Calculations on a Zn atom (neighbours O at 1.92, 1.94, 2.01 and 2.07 Å; H at 1.83 Å; nearest metal Zn at 2.90 Å; 1.83 Å from the defect) at interstitial H (charge 0; as H on metal; nearest metals Zn at 1.8 Å, Ga at 2.2 Å, Zn at 2.4 Å, Zn at 2.6 Å and Ga at 2.7 Å) in melt-quenched amorphous InGaZnO₄ (quench rate 3 K/ps) with HSE06 on r²SCAN geometries (remark: a learned potential made the glass; this form is never the stable one in HSE06) yield a spin-up minus spin-down s-electron count in the atomic PAW sphere of -0.009 electrons, a p-projected spin density integrated over the atomic PAW sphere of 0.002 electrons and a n_d↑ − n_d↓ in the atom's PAW sphere of 0.051 electrons.